Computed values

## K2MnPO3F4 in P21/c
r²SCAN+U results
energy offset ΔE to the next same-spin valence band: 0.07 eV

## Pb4(CO3)Cl6·H2O in P2_1/m
r²SCAN+rVV10 results
H-site V_zz: 3.70 ×10²¹ V/m²
electric field gradient asymmetry η at the hydrogen nucleus: 0.10
magnitude of C_Q(H): 0.256 MHz
highest NQR transition frequency for H: 0.198 MHz
C-site V_zz: 2.87 ×10²¹ V/m²
electric field gradient asymmetry η at the carbon nucleus: 0.06

## Cd(CH4N2S)2(SCN)2 (bis(thiourea) cadmium thiocyanate) in P-1
r²SCAN+rVV10 results
closest N–H contact distance: 1.01 Å
closest C–N contact distance: 1.18 Å
closest C–S contact distance: 1.62 Å
closest Cd–N contact distance: 2.27 Å

## C13H8ClCuN5O in P2_1/m
r²SCAN+rVV10 results
E_hull: 219 meV/atom
cohesion energy: 5.30 eV atom⁻¹
ρ: 1.99 g/cm^3

## Mg30MnO32Sn in P4/mmm
r²SCAN+U results
electron effective mass: 0.61 m_e

## Cu2Ga2SeTe3 in C2
HSE06 results
calculated E_g (direct): 1.34 eV
calculated electronic band gap E_g with SOC included: 1.15 eV
calculated SOC-corrected minimum direct gap: 1.15 eV

## As2BaO8Si in C2/m
r²SCAN results
electron effective mass: 0.49 m_e

## Al2PdRhTi2 in P-6m2
r²SCAN results
avg. Bader charge (Ti): 1.14 e
avg. Bader charge (Rh): -2.75 e
avg. Bader charge (Pd): -2.24 e
avg. Bader charge (Al): 1.35 e

## Be2CsF8Mo in R-3
HSE06 results
calculated E_g (direct): 5.36 eV

## VRuIrZn in F-43m
r²SCAN results
11 component of the elastic stiffness tensor in Voigt notation: 405 GPa
12 component of the elastic stiffness tensor in Voigt notation: 195 GPa
44 component of the elastic stiffness tensor in Voigt notation: 138 GPa

## Ir2NbRh6 in C2/m
r²SCAN results
mean Nb Bader volume: 11.4 Å3
mean Rh Bader volume: 14.1 Å3
mean Ir Bader volume: 16.1 Å3

## C18H15ClO4 in P21
r²SCAN+rVV10 results
number of 2p electrons per carbon atom in filled states: 2.7
occupied C 2p band center relative to the valence band maximum: -5.04 eV
number of 1s electrons per hydrogen atom in filled states: 0.7
occupied H 1s band center relative to the valence band maximum: -5.65 eV
number of 2p electrons per oxygen atom in filled states: 4.4
occupied O 2p band center relative to the valence band maximum: -4.18 eV

## I6In2NpTl in R3
r²SCAN+rVV10 results
magnetization M: 0.4 μ_B/atom

## Ba4Cd3S10Tb2 in Cmc2_1
r²SCAN+rVV10 results
conduction-band density-of-states effective mass: 0.57 m_e
N_c at 300 K: 1.1e+19 cm^-3
energy separation to the next conduction band: 0.00 eV
m_h*: 1.5 m_e
valence-band density-of-states effective mass: 2.3 m_e
N_V (300 K): 8.6e+19 cm^-3

## TlPuO4 in P21/c
r²SCAN results
closest Pu–O contact distance: 1.82 Å
closest Tl–O contact distance: 2.76 Å

## Na2TiF6 (sodium fluorotitanate) in P321
r²SCAN results
pressure coefficient of the band gap dE_g/dP: 24.0 meV/GPa
calculated band gap volume deformation potential: -0.83 eV
calculated rate of change of the minimum vertical gap with the natural logarithm of volume: -1.00 eV
K: 34.4 GPa

## Ge2N3H in Cmc21
r²SCAN + SOC results
spin splitting ΔE_VB: 7 meV
spin splitting of the conduction band: 0.00 meV

## Ga4ScZn in Immm
r²SCAN results
interband imaginary permittivity ε″ at 3 eV: 19
interband imaginary permittivity ε″ at 5 eV: 6.3

## AgBi2Zr6 in P-62m
r²SCAN results
interband imaginary permittivity ε″ at 0.5 eV: 31
interband imaginary permittivity ε″ at 0.75 eV: 30
interband imaginary permittivity ε″ at 1 eV: 32
interband imaginary permittivity ε″ at 1.25 eV: 32
interband imaginary permittivity ε″ at 1.5 eV: 28
interband imaginary permittivity ε″ at 2 eV: 22

## beta-lithium sulphate in P2_1/c
r²SCAN results
hole eff. mass (8° from c): 9.6 m_e
effective mass of holes at 8° to the bc-plane normal: 19 m_e
hole effective mass along the b axis: 31 m_e

## Pt2RhSi in C2/m
r²SCAN results
ΔE_f: -0.6 eV atom⁻¹

## InS4Sb in Imma
r²SCAN results
avg. Bader charge (In): 1.43 e
avg. Bader charge (Sb): 1.72 e
avg. Bader charge (S): -0.79 e

## tetragonal Ni12P5
r²SCAN results
lightness (L*): 77
color coordinate a*: 0.00
b* (CIELAB color): 7
C* (CIELAB color): 7

## AuIn4NiSr2 in Amm2
r²SCAN results
bulk modulus K: 50 GPa